Simulation summary

CdZn7Te8 in P3m1, In substituting for Zn (site 5 of 7), 1 in 21 | r2SCAN meta-GGA | a 4.371 Å | unit-cell parameter c 28.86 Å | mean distance between the dopant and its 4 nearest neighbours 2.949 Å | lattice volume change on a per-atom basis 1.627 %
chalcopyrite-type ZnSnP$_2$, Ni-on-Sn substitution, 1/10 substitution | r2SCAN meta-GGA | a 5.603 Å | unit-cell parameter c 11.25 Å | mean distance between the dopant and its 4 nearest neighbours 2.242 Å | lattice volume change on a per-atom basis -2.300 %
Fe5PtPd3Ni in P4mm, (110) surface, 7.5 Å film | HSE03 (remark: doubtful: it includes the strain energy of another functional's geometry) | specific surface energy 1.67 J m⁻²
Y$_2$TeS in R3m, (11$\bar{2}$0) facet, t$_{film}$ = 5.9 Å | WC (remark: doubtful: it includes the strain energy of another functional's geometry) | specific surface energy 1.04 J m⁻²
Cr$_2$Ta$_2$C$_3$ in C2/m, (110) facet, t$_{film}$ = 8.6 Å | BEEF-vdW (remark: doubtful: it includes the strain energy of another functional's geometry) | specific surface energy 3.20 J m⁻²
NaAgF$_2$ in C2/m | HSE06 hybrid DFT | calculated E$_g$ (direct) 5.061 eV
Sc4FeTe in C2/c, (001) surface, 10.1 Å film | r2SCAN meta-GGA | average DOS within approximately ±0.2 eV of the Fermi level 0.928 states/eV per atom
W$_2$As$_3$ in C2/m, Co-on-W substitution (6-fold site), 1/12 substitution | MACE-MPA-0 (machine-learned potential) | substitution energy 0.45 eV
Ca$_2$RuAgO$_6$ in R3, Sr-on-Ca substitution (site 1 of 2), 1/14 substitution | r2SCAN meta-GGA | a 5.625 Å | unit-cell parameter c 13.76 Å | mean distance between the dopant and its 6 nearest neighbours 2.529 Å | lattice volume change on a per-atom basis 0.219 %
MoRu$_6$, (001)-cut slab, approximately 12 Å thick, {210} in cubic notation | HISS | average DOS within approximately ±0.2 eV of the Fermi level 0.725 states/eV per atom
As$_2$SO$_2$ in C2 | PBEsol+D3(BJ) (remark: doubtful: it includes the strain energy of another functional's geometry) | formation energy from the elements -0.77 eV/atom
VCu$_2$ in I4/mmm, (100) facet, t$_{film}$ = 8.8 Å | r2SCAN+D3(BJ)-ATM | average DOS within approximately ±0.2 eV of the Fermi level 0.679 states/eV per atom | spin polarisation near the Fermi level 0.46 % | largest local spin magnetic moment μ$_{spin}$ 2.416 Bohr magnetons
CaPtIn$_5$ in P4/mmm, Co-on-Pt substitution, 1/4 substitution | r2SCAN+rVV10 | average DOS within approximately ±0.4 eV of the Fermi level 0.326 states/eV per atom
Ti8Al in I4/mmm, (001) surface, 7.9 Å film | HSE03 | calculated energy band gap 0.00 eV
MnRhNiAl in F$\bar{4}$3m | TM (remark: doubtful: it includes the strain energy of another functional's geometry) | formation energy from the elements -0.53 eV/atom
LiZnSc$_4$Ni$_2$ in P4/mmm | vdW-DF-C09 | calculated energy band gap 0.00 eV